According to GGA-PBE, NdPdCd2 (Cmcm) has an enthalpy of formation of -0.56 eV atom⁻¹.
At the r²SCAN level, CaMn4O8 (Cm) shows an enthalpy of formation of -2.28 eV atom⁻¹.